DFT results

With optB88-vdW//r2SCAN+rVV10, we obtain for an inhibitor layer of benzoic acid (bound by PhCOOH → C7H5O2* + ½ H2) on bare Cu(111) (1.48 nm² cell) (remark: r2SCAN+rVV10 missed its lab check on layers' densities and losses) a coverage-dependent reaction energy per added molecule (4 to 4.7 molecules per nm²) of -1.23 eV, a coverage-dependent reaction energy per added molecule (4.7 to 5.4 molecules per nm²) of -0.41 eV and a coverage-dependent reaction energy per added molecule (5.4 to 6.1 molecules per nm²) of 2.40 eV.
Calculations on an inhibitor layer of pyridine (bound by pyridine → pyridine*) on hydroxylated monoclinic ZrO₂(1̄11) facet bearing 4.5 bridging OH groups per square nanometer (cell footprint 1.33 nm²) with HSE06-D3(BJ)//r2SCAN+rVV10 (remark: r2SCAN+rVV10 missed its lab check on layers' densities and losses; this layer may not form) yield a coverage-dependent reaction energy per added molecule (0 to 0.8 molecules per nm²) of -1.26 eV, a coverage-dependent reaction energy per added molecule (0.8 to 1.5 molecules per nm²) of -1.37 eV, a coverage-dependent reaction energy per added molecule (1.5 to 2.3 molecules per nm²) of -1.31 eV, a coverage-dependent reaction energy per added molecule (2.3 to 3 molecules per nm²) of -1.38 eV, a coverage-dependent reaction energy per added molecule (3 to 3.8 molecules per nm²) of -1.07 eV and a coverage-dependent reaction energy per added molecule (3.8 to 4.5 molecules per nm²) of -0.63 eV.